{"formula": "an O vacancy holding one H in amorphous In-Hf-Zn oxide (In:Hf:Zn = 3:1:2)", "case": "Fermi level at the conduction band minimum, against ½O2 and ½H2", "xc": "r2SCAN meta-GGA", "remark": "a learned potential made the glass; not checked against measurements; some of its traps are shallow in r2SCAN, and may ionise in a larger cell; at some sites another trap is over 1 eV lower", "standard deviation over sites of the formation energy (charge -1) [eV]": 0.71}
{"formula": "fluorine incorporated in place of oxygen in an amorphous In-Zn-O network (In-to-Zn ratio of 1 to 5)", "case": "Fermi level at the conduction band minimum, against ½F2 and ½O2", "xc": "r2SCAN meta-GGA", "remark": "a learned potential made the glass; not checked against measurements", "standard deviation over sites of the formation energy (charge +1) [eV]": 0.41}
{"formula": "oxygen interstitial defect in amorphous In-Ga-Zn oxide of metal composition In:Ga:Zn = 10:1:1", "case": "Fermi level at the conduction band minimum, against ½O2", "xc": "HSE06 (relaxed in HSE06)", "remark": "a learned potential made the glass; not checked against measurements, and a related check on crystals missed", "standard deviation over sites of the formation energy (charge 0) [eV]": 0.21}